First-principles data

- amorphous InGaZnO4 (cooled at 3 K/ps), O atom (bonded to 1 In, 1 Ga and 1 Zn; 3.36 Å from the defect) at an O vacancy (charge 0; the missing O was bonded to 2 In and 1 Ga; nearest metals Ga at 1.5 Å, In at 1.8 Å, In at 2.4 Å, Zn at 3.2 Å and Zn at 3.2 Å): r2SCAN meta-GGA (remark: not checked against measurements; a learned potential made the glass; with the core hole its sign may differ) initial-state ΔBE(O 1s) vs. the O mean in the defect-free film 0.06 eV, O 1s binding energy shift in the initial-state approximation, relative to the same atom without the defect -0.32 eV